HSE06 ΔSCF on r2SCAN geometries gives an O atom (neighbours Ga at 1.94 Å (which has 4 O), Zn at 2.05 Å (4 O), Zn at 2.09 Å (5 O), Zn at 2.10 Å (5 O)) in amorphous gallium-zinc oxide (1:1 Ga:Zn) (defect-free, quenched sample 1) (remark: not checked against measurements; a learned potential made the glass) a ΔEB(O 1s) with respect to the pristine-film O average of -0.09 eV.